| crystal | space group | case | functional | remark | result |
|---|---|---|---|---|---|
| wurtzite GaN | - | aluminum substitutional on gallium adjacent to a fluorine substitutional on nitrogen, charge +1, spin 1/2, about Cs symmetry, nucleus: Ga with 4 N at 1.94 to 1.95 Å, 3.13 Å from the atom with the most spin, mean of 2 alike | r²SCAN on HSE06 geometries | this charge is never the stable one; the sign means little, as η is near 1 | CQ(⁶⁹Ga) -3.56 MHz |
| beta-Ga2O3 | No. 12 | aluminum substitutional on gallium adjacent to a magnesium substitutional on gallium, charge +1, spin 1, on the Ga site with 6 O at a mean 2.00 Å and the Ga site with 6 O at a mean 2.00 Å, about C1 symmetry, nucleus: Ga with 4 O at 1.80 to 1.93 Å, 3.63 Å from the atom with the most spin | HSE | - | CQ(⁶⁹Ga) 34.1 MHz; quadrupolar asymmetry parameter ηQ 0.31; Voronoi spin population of the atom -0.006 electrons; atomic s spin population ρs (PAW sphere) -0.004 electrons; spin-up minus spin-down p occupation in the atom's PAW sphere -0.009 electrons; d-orbital spin population in the atom's PAW sphere 0.005 electrons |